formula  symmetry  case  functional  remark  result
Ba2STe  No. 166  -  DFT-PBEsol  without LO-TO splitting  highest optical phonon frequency at Γ 169 cm⁻¹
zinc-blende AlP  F-43m  +1.5% uniaxial strain along [001], other dimensions held  DFT (LDA)  -  mean NN distance 2.369 Å; shortest Al–neighbor distance in the first coordination shell 2.369 Å; distance from Al to its farthest first-shell neighbor 2.369 Å
MgHgCu  No. 74  -  PET-MAD-S 1.6 (machine-learned potential)  -  incompressibility 80 GPa
TiHfCN  No. 123  +2.25% (001) biaxial strain  DFT-r2SCAN  -  V/N 11 Å³ per atom